Q: What does HSE06 give for YCl₂F [Immm]?
A: The theoretical energy band gap is 5.69 eV.

Task: estimate the r²SCAN result for PaFeSi [Cmcm].
Answer: theoretical energy band gap 0.00 eV

Q: What does HSE06 give for CrPSe3 [P21/m]?
A: The theoretical energy band gap is 0.92 eV.

Q: What does HSE06 give for Ca₆Bi₃P [P2₁/c]?
A: The theoretical energy band gap is 1.06 eV.

Q: What does HSE06 give for ordered In₀.₅GaAl₀.₅Se₃ [C2/c]?
A: The theoretical energy band gap is 1.13 eV.

Q: What does r²SCAN give for MgAu₂Ga₂ [P6₃/mmc]?
A: The theoretical energy band gap is 0.00 eV.

Task: estimate the HSE06 result for Cs₂TlMn₂Cl₇ [I4/mmm].
Answer: theoretical energy band gap 5.45 eV

Q: What does r²SCAN give for Gd₃Tl₅ [Cmcm]?
A: The theoretical energy band gap is 0.00 eV.